Computed values

formula, case, functional, remark, transition level above valence band of amorphous Si4O5N2 (0/-1) [eV], transition level below conduction band of amorphous Si4O5N2 (0/-1) [eV]
Si(001)/Si₄O₅N₂ system, "Si dangling bond (backed by three Si, a model of the Pb1 centre) near the interface, located in Si, interface 2 at a distance of 1.1 Å", HSE06, one site in one model; this method failed its lab check, 3.34, 2.67